Zr₃SiO₈ (I4̄2m, #121); HSE06 hybrid DFT; computed bandgap: 5.66 eV
CdIn₂SnO₆ (R3̄, #148); HSE06 hybrid DFT; computed bandgap: 2.48 eV